Simulation summary

compound & symmetry & theory & exfoliation energy per unit area [meV/Å^2] \\
\hline
Al₈Cr₇Se₂₀ & R3m, #160 & r2SCAN+rVV10 & 15.9 \\
SnGeSe₂ & Pmc2₁, #26 & vdW-DF3-opt2 & 33.9 \\
BiGeSe₂I & R3m, #160 & r2SCAN+D4 & 12.9 \\
InGaS₃ & R3m, #160 & r2SCAN+rVV10 & 21.9 \\